Computed values

Task: estimate the rev-vdW-DF2 result for CN on Co(0001).
Answer: minimum adsorbate–surface C–Co distance 1.89 Å, minimum adsorbate–surface N–Co distance 2.04 Å and length of the C–N bond in the adsorbed state 1.26 Å

Q: What does rev-vdW-DF2 give for CH3C(O)CHC(CH2)O on the mixed aluminum/cobalt-terminated CoAl (110) surface?
A: The minimum adsorbate–surface C–Co distance is 2.05 Å, the minimum adsorbate–surface C–Al distance is 2.49 Å, the minimum adsorbate–surface O–Al distance is 1.84 Å, the minimum adsorbate–surface O–Co distance is 2.11 Å, the longest intra-adsorbate C-C bond length is 1.51 Å and the longest carbon-oxygen bond length in the adsorbate is 1.41 Å.